With r2SCAN ΔSCF on r2SCAN+rVV10 geometries, we obtain for a C atom (in a molecule with no bond to the surface; bonded to N and 3 C; one of 2 alike) of intact adsorbed W(NtBu)2(NMe2)2 on hydroxylated α-cristobalite SiO2(101) (single silanols, 4.9 OH/nm²) (adsorbed at an areal density of 0.61/nm²) (remark: its lab check passed, but had no case like this) a core-level C 1s binding energy (from the vacuum level of the adsorbate-free surface, calibrated to one measured line) of 291.28 eV.